## amorphous InGaZnO4, O atom (bonded to 1 Ga and 3 Zn at 1.85 to 2.13 Å), defect-free, melt-quenched sample 6
HSE06 on r2SCAN geometries results
remark: such values missed their lab check; a learned potential made the glass
quadrupole coupling C_Q of ¹⁷O: -2.84 MHz